HfZr2Se6 in P-31c; DFT-LDA; directionally averaged hole effective mass (harmonic mean) 0.236 m_0
C4H5NO3 in P212121, at 2 GPa; MS1; calculated lowest direct band-gap energy E_dir 4.696 eV
Gd₄Rb₃CsO₈ in R3̄m; MACE-MPA-0 (machine-learned potential); G_Hill 41.26 GPa; Young's modulus (Voigt–Reuss–Hill average) 104.4 GPa; elastic modulus C11 155.2 GPa; elastic modulus C12 47.38 GPa; elastic modulus C13 32.28 GPa; elastic modulus C33 135.5 GPa
Al₂AgCuTe₄ in P1; PET-MAD-S 1.6 (machine-learned potential); G_Hill 17.19 GPa; Young's modulus (Voigt–Reuss–Hill average) 45.99 GPa; Γ-point frequency of the computational cell's topmost phonon branch 353.8 cm-1; relative energy vs. I4̄ ordering 49.76 meV atom⁻¹; Poisson's ratio from the Hill-averaged bulk and shear moduli 0.338; polycrystalline P-wave velocity 3.667 km/s
Sn₂AgSe₃ in Immm, biaxial ε∥ = -2%, (001) plane; r2SCAN meta-GGA; lattice parameter a 4.051 angstrom; lattice parameter b 5.641 angstrom; c-axis lattice parameter 12.60 angstrom; mass per unit volume 6.715 g cm⁻³; nearest-neighbor distance averaged over all atoms 2.820 angstrom; min. Sn–1NN distance 2.820 angstrom
GaIn₃P₂As₂ in Cmm2; DFT-LDA (remark: doubtful: it includes the strain energy of another functional's geometry); ΔHf -0.23 eV atom⁻¹
NiAl₃Zr₂ in R3̄m; rVV10; density of states within about 0.2 eV of the Fermi energy 1.007 states/eV per atom
C34H20F4O2 in P-1, at 6 GPa; r2SCAN+D3(BJ); lowest zone-center optical phonon frequency (negative if imaginary) 75.95 cm-1